Computed values

trigonal CaInVF₆ (space group No. 149) | r2SCAN meta-GGA | volume per atom: 17.7 Å3/atom
Ta2Pd (space group P4/nmm), at 2 GPa | optB86b-vdW | volume per atom: 16.7 Å3/atom
Mn4Fe2SiGe5 (space group Immm) | SevenNet-0 (machine-learned potential) | volume per atom: 14.8 Å3/atom
Ir2In2B (space group Immm) | r2SCAN meta-GGA | volume per atom: 15.9 Å3/atom